Simulation summary

N vacancy close to the GaN(0001)/Al2O3 interface, 3.5 Å into the GaN from interface 2 (N-face (000-1) GaN against Al2O3), site bonded to 4 Ga by HSE06 (remark: one site in one model; not converged with the cell's size; this method missed its lab check) → +3/+1 trap level above the GaN valence band edge 0.66 eV, depth of the (+3/+1) level below the GaN conduction band minimum 2.55 eV, (+3/+1) charge transition level above the VBM of amorphous Al2O3 2.14 eV, separation between the amorphous Al2O3 conduction-band edge and the +3/+1 trap level, EC − Et 3.30 eV
an N dangling bond (backed by three Ga) near the interface of SiO2 on the polar faces of GaN, 1.1 Å into the GaN from interface 2, the N face, (000-1), of GaN against SiO2 by HSE06 (remark: one site in one model; this method failed its lab check on Si and SiC) → 0/-1 trap level above the GaN valence band edge 1.61 eV
near-interface N dangling bond back-bonded to three Ga for Si3N4 on polar GaN faces, 1.0 Å from the Si3N4/N-face GaN(000-1) interface (interface 2), on the GaN side by r²SCAN (remark: one site in one model; the same calculation in HSE06 failed its lab check on Si and SiC) → 0/-1 trap level above the GaN valence band edge 0.92 eV
N vacancy near the interface of pseudomorphic Al0.25Ga0.75N on GaN(0001), 3.6 Å into the GaN from interface 2 (N-face (000-1) GaN against Al0.25Ga0.75N), site bonded to 4 Ga by TASK (remark: one site in one model; the same calculation in HSE06 missed its lab check) → +1/0 trap level above the GaN valence band edge 2.66 eV, 0/-1 trap level above the GaN valence band edge 2.70 eV